First-principles data

* clean Ru(0001) surface, intact adsorbed 1,2,4-triazole, at a coverage of 0.99/nm²: r2SCAN on r2SCAN+rVV10 geometries Φ (with adsorbate) 4.23 eV
* clean Mo(110) surface, intact adsorbed SiMe2(NMe2)2, at a coverage of 0.89/nm²: r2SCAN on r2SCAN+rVV10 geometries (remark: at best metastable, as a reacted form is lower) Φ (with adsorbate) 2.88 eV